[GFN1-xTB (tight binding)] rhombohedral ordered AlP0.6As0.2Sb0.2 [R3m]: mean atomic volume = 22 Å³ per atom
[PET-OMAD-S (machine-learned potential)] PbPtS3Se [C2/m]: mean atomic volume = 24 Å³ per atom